Simulation summary

ScGaAlN3 (space group Cmc21), neutral Sc vacancy, 24-atom cell, from the pure elements by DFT-PBEsol -> defect formation energy 9.2 eV